DFT results

MEAM (force field) run on Mn2FeCoNi8 (Fmmm) (remark: not the ground state) finished: bulk modulus = 183 GPa
r²SCAN run on Cd2As2O7 (C2/c) finished: computed electronic band gap = 2.5 eV